{"formula": "FeInNpO6", "sg": "P42nm", "xc": "r2SCAN+U", "absolute local spin moment on Fe including SOC [Bohr magnetons]": 4.01, "absolute local spin moment on Np including SOC [Bohr magnetons]": 1.08, "net spin moment μ_S from a spin-orbit calculation [μB per formula unit]": 5.94}